Simulation summary

As4Te3 [R-3m]
functional: mTASK
density of electronic states g(E) within roughly 0.2 eV on either side of the Fermi level: 0.070 states/eV per atom

Sn3Se4 [C2/m]
functional: AM05
density of electronic states g(E) within roughly 0.2 eV on either side of the Fermi level: 0.399 states/eV per atom

tetragonal SrZn2Al2 [I4/mmm, #139]
functional: HSE
density of electronic states g(E) within roughly 0.2 eV on either side of the Fermi level: 0.297 states/eV per atom

cubic YAg5 [F-43m, #216]
functional: LDA
density of electronic states g(E) within roughly 0.2 eV on either side of the Fermi level: 0.551 states/eV per atom